| Formula | System | Theory | Remark | O-O bond length [Å] | Highest harmonic wavenumber of the defect's atoms, with the host held [cm-1] | Mean Bader charge of that O [e] |
|---|---|---|---|---|---|---|
| interstitial O2 molecule in InGaZnO4 (amorphous, 270 K/ps cooling) | q = 0, molecular O2 (S = 1), no metal–O bonds | r2SCAN meta-GGA | a learned potential made the glass | 1.213 | 1521 | -0.06 |